Calculated properties

GGA-PBE run on Na5HoTe4 (sodium holmium telluride) [Pmmn, #59] finished: volumetric mass density = 3.43 g/cc
GGA-PBE run on Mn3Fe2B2 (manganese iron boride) [Amm2, #38] finished: volumetric mass density = 7.35 g/cc, ΔE vs. competing phases = 101 meV per atom, cohesive energy (E_coh) = 5.08 eV per atom, total DOS at the Fermi energy = 0.74 per eV per atom
r²SCAN run on CuAlSnS4 (copper aluminum tin sulfide) [Imma, #74] finished: volumetric mass density = 4.22 g/cc, ΔE vs. competing phases = -4 meV per atom, cohesive energy (E_coh) = 3.99 eV per atom; vs experiment: CuAlSnS4 (spinel, Fd-3m): density 4.171 g/cm³ (X-ray density)
vdW-DF-cx run on Tl2Se [P-3m1] finished: volumetric mass density = 8.65 g/cc, ΔE vs. competing phases = 14 meV per atom, total DOS at the Fermi energy = 0.05 per eV per atom; vs experiment: Tl2Se (phase not stated): density 9.05 g/cm³ (298 K)
r²SCAN run on intermetallic CaNi5 [P63mc, #186] finished: volumetric mass density = 7.08 g/cc, ΔE vs. competing phases = 161 meV per atom, cohesive energy (E_coh) = 4.14 eV per atom, total DOS at the Fermi energy = 1.16 per eV per atom; vs experiment: CaNi5 (P6/mmm): density 6.5 g/cm³
r²SCAN run on CeAgSb2 [P4/nmm] finished: volumetric mass density = 7.83 g/cc, ΔE vs. competing phases = -74 meV per atom, cohesive energy (E_coh) = 3.77 eV per atom
GGA-PBE run on Co5Si2B [I4/mcm, #140] finished: volumetric mass density = 7.44 g/cc, ΔE vs. competing phases = 57 meV per atom, cohesive energy (E_coh) = 5.43 eV per atom, total DOS at the Fermi energy = 0.96 per eV per atom
GGA-PBE run on NaBF4 [C2221, #20] finished: volumetric mass density = 1.41 g/cc, ΔE vs. competing phases = 27 meV per atom, cohesive energy (E_coh) = 4.92 eV per atom; vs experiment: NaBF4 (orthorhombic, Cmcm): density 2.47 g/cm³
r2SCAN+U run on Sr8Ni8O23 (strontium nickel oxide) [P63/mmc, #194] finished: volumetric mass density = 5.37 g/cc, ΔE vs. competing phases = 70 meV per atom
r2SCAN+U run on Cs4NiOF4 [I4/mmm, #139] finished: volumetric mass density = 4.92 g/cc
r²SCAN run on SrNi2O4Br [P21/m, #11] finished: volumetric mass density = 4.52 g/cc, ΔE vs. competing phases = -18 meV per atom, cohesive energy (E_coh) = 4.57 eV per atom
GGA-PBE run on La2Au2InBi [I-42d] finished: volumetric mass density = 9.34 g/cc, ΔE vs. competing phases = 1 meV per atom, cohesive energy (E_coh) = 4.06 eV per atom, total DOS at the Fermi energy = 0.034 per eV per atom
r2SCAN+rVV10 run on CsCoFeO4 [I-4] finished: volumetric mass density = 3.84 g/cc, ΔE vs. competing phases = 65 meV per atom, cohesive energy (E_coh) = 4.69 eV per atom
r2SCAN+rVV10 run on La5C2I9 [P-1, #2] finished: volumetric mass density = 5.09 g/cc, ΔE vs. competing phases = 33 meV per atom, cohesive energy (E_coh) = 4.61 eV per atom
r2SCAN+U run on CoSiO3 [P21, #4] finished: volumetric mass density = 3.40 g/cc, ΔE vs. competing phases = 22 meV per atom; vs experiment: CoSiO3 (orthopyroxene, Pbca): density 4.222 g/cm³
r2SCAN+rVV10 run on VBO4 [I-4, #82] finished: volumetric mass density = 2.63 g/cc, ΔE vs. competing phases = 31 meV per atom, cohesive energy (E_coh) = 6.27 eV per atom